Calculated properties

formula, symmetry, case, functional, remark, isotropic hyperfine parameter a(⁶⁹Ga) [MHz], dipolar hyperfine coupling T(⁶⁹Ga) (A∥ = A_iso + 2T) [MHz]
wurtzite GaN, P63mc, "Cd on Ga's site next to Cd on Ga's site, charge +1, spin 3/2, about C1 symmetry, nucleus: Ga with 4 N at 1.94 Å, 5.18 Å from the atom with the most spin", r2SCAN on HSE06 geometries, the isotropic part lacks core polarization; in a test radical the isotropic part was over 25% off the all-electron value, -21.5, 0.41